DFT results

formula & space group & system & method & remark & result \\
\hline
La2AsSb & R-3m & Se atom occupying an As lattice site (SeAs), on 1 of 7 sublattice sites & GGA-PBEsol & doubtful: the average over energy may be far from the value at the Fermi level itself, and can even change the other way & near-Fermi-level density of states (DOS, window half-width ≈ 0.4 eV) 0.195 states/eV per atom \\
Ni2AuIn2(101) surface & P4/mbm & film 12.0 angstroms in thickness & AM05 & - & calculated VBM–CBM gap 0.00 eV \\